* reaction TiCpCl3* → TiCpCl2* + Cl* on Si-terminated C54-TiSi2(111) precovered with 7.3 CH3 per nm², 1.36 nm² cell: rev-vdW-DF2 (remark: the barrier may be too high, as the path starts above the reactants' lowest state; the surface itself rearranges; counts from the reactant's rearranged layer; the top may be too high, as its layer is in a higher form than the reactant's; may include a further rebuilding of the surface) Ti-Cl bond length in the transition state (breaking bond) 3.35 Å, transition-state imaginary-mode wavenumber with immobile slab atoms, sign dropped 50 cm⁻¹, net QTAIM charge on the adsorbate in the transition state -0.70 e, ZPVE correction to the forward barrier height -0.02 eV